Crystal & Symmetry & Case & Method & Remark & Result & expt. \\
\hline
Sr$_{3}$BaO$_{8}$ & #69 & -1% [001] uniaxial strain & r²SCAN & - & energy difference ΔE with respect to the unstrained lattice 1.066 meV/atom; σ (uniaxial, tension positive) -1.935 GPa & - \\
NbMoCo4 & F-43m & - & GGA-PBEsol & - & volume per atom 11.9 Å3/atom & - \\
Pd$_{2}$Co$_{5}$Mn$_{3}$ & #156 & - & r²SCAN & - & net magnetic moment μ 2.12 μ_B/atom & - \\
La$_{2}$SrS$_{2}$F$_{4}$ & #139 & - & HSE & - & calculated smallest direct gap 2.690 eV & - \\
AlRe$_{8}$Ti$_{3}$ & #156 & - & optB88-vdW & - & calculated VBM–CBM gap 0.00 eV & - \\
ZnPb$_{2}$O$_{2}$Cl$_{2}$ & #12 & - & rev-vdW-DF2 & - & volume per atom 20.2 Å3/atom & - \\
MnIrO4 & P2/m & - & r²SCAN & doubtful & net magnetic moment μ 0.34 μ_B/atom & - \\
In$_{4}$LiY$_{5}$ & #123 & [100] axis strained by +2.4%, remaining dimensions unchanged & r²SCAN & - & average nearest-neighbor distance 3.256 angstrom; minimum distance from In to its nearest neighbors 3.223 angstrom; maximum first-shell In–neighbour separation r$_{max}$ 4.042 angstrom & - \\
C$_{12}$H$_{4}$I$_{4}$Se$_{2}$S$_{4}$ & #2 & at a pressure of 2 GPa & r2SCAN+rVV10 & - & volume per atom 16.0 Å3/atom & - \\
Sr2HfPtO6 & C2/m & - & HSE & - & calculated VBM–CBM gap 3.51 eV & - \\
Pb$_{2}$H$_{7}$NS & #9 & - & HSE & - & m$_{e}$* 0.34 mₑ & - \\
chalcopyrite ZnGeP$_{2}$ & - & - & GAM & - & calculated smallest direct gap 1.721 eV & smallest direct gap 2.34 eV (chalcopyrite, 298 K, at Gamma) \\
HfZrSiO6 & I4mm & on the lattice of HfZrTiO6 & GGA-PBEsol & - & m$_{e}$* 0.25 mₑ & - \\
HfTi5Si4 & P4/m & - & HSE & - & calculated VBM–CBM gap 0.00 eV & - \\
Cd4Mg3ZnS2Te6 & Cm & - & HSE & - & calculated smallest direct gap 1.786 eV & - \\
AlWTiHf2N5 & Imm2, no. 44 & - & MACE-MPA-0 (machine-learned potential) & - & polycrystalline shear modulus in the Voigt-Reuss-Hill approximation 99.75 GPa; E$_{Hill}$ 264.9 GPa; VRH Poisson's ratio 0.328; speed of sound (longitudinal, polycrystalline) 5.995 km s⁻¹; speed of sound (shear waves, polycrystal) 3.034 km s⁻¹; θ$_{D}$ from the mean sound velocity 462.3 K & - \\
Pb$_{3}$GeSe$_{4}$ & #166 & at the lattice parameters of Pb$_{3}$SnSe$_{4}$ & HSE & - & calculated VBM–CBM gap 0.76 eV & - \\
ZnZrMg & #129 & sheared by +3% between the [100] and [001] axes & r2SCAN+D3(BJ)-ATM & - & electronic density of states near the Fermi level (within about 0.2 eV) 0.512 states/eV per atom; energy difference ΔE with respect to the unstrained lattice 3.540 meV/atom; σ$_{shear}$ 1.946 GPa & - \\
Mg2Cu4SiGeS6Se2 & Cm & at 20 GPa & GGA-PBEsol & - & harmonic mean of the directional hole effective masses 0.681 mₑ & - \\
CuCs$_{2}$Te$_{2}$ & #12 & - & MACE-MPA-0 (machine-learned potential) & - & polycrystalline shear modulus in the Voigt-Reuss-Hill approximation 7.86 GPa; E$_{Hill}$ 20.97 GPa; VRH Poisson's ratio 0.334; speed of sound (longitudinal, polycrystalline) 2.546 km s⁻¹; speed of sound (shear waves, polycrystal) 1.272 km s⁻¹; θ$_{D}$ from the mean sound velocity 124.2 K & - \\
Ru$_{4}$YSi$_{6}$ & #121 & - & PET-OMat-S (machine-learned potential) & - & polycrystalline shear modulus in the Voigt-Reuss-Hill approximation 66.76 GPa; E$_{Hill}$ 175.7 GPa; elastic stiffness constant C$_{11}$ 237.0 GPa; elastic stiffness constant C$_{12}$ 111.7 GPa; elastic stiffness constant C$_{13}$ 114.6 GPa; elastic stiffness constant C$_{33}$ 281.3 GPa & - \\
GaFe$_{4}$Ti$_{3}$ & #123 & - & GGA-PBEsol & - & volume per atom 12.1 Å3/atom & - \\
Bi$_{2}$Fr$_{9}$Sb & #71 & -1.5% equibiaxial strain in (010) & HSE & - & calculated smallest direct gap 0.469 eV; energy difference ΔE with respect to the unstrained lattice 0.431 meV/atom; mean in-plane normal stress in the tension-positive convention -0.083 GPa & - \\
Pd$_{5}$SrGe$_{2}$ & #71 & - & WC & doubtful: it includes the strain energy of another functional's geometry & formation energy -0.62 eV per atom & - \\